amorphous InGaZnO4 (cooled at 270 K/ps), O atom (bonded to 2 In and 1 Ga; 3.67 Å from the defect) at an O vacancy (charge +2; the missing O was bonded to 1 In and 3 Zn; nearest metals Zn at 1.9 Å, Zn at 2.1 Å, In at 2.6 Å, Zn at 2.9 Å and Ga at 3.3 Å)
functional: r2SCAN meta-GGA
remark: not checked against measurements; a learned potential made the glass; includes a lasting rearrangement of the glass; without the cell's charged background, about 0.2 eV higher per unit of positive charge; with the core hole its sign may differ
O 1s binding energy shift in the initial-state approximation, relative to the O mean in the pristine film: -0.51 eV
initial-state O 1s core-level shift (CLS) from the same atom's binding energy in the pristine structure: -0.36 eV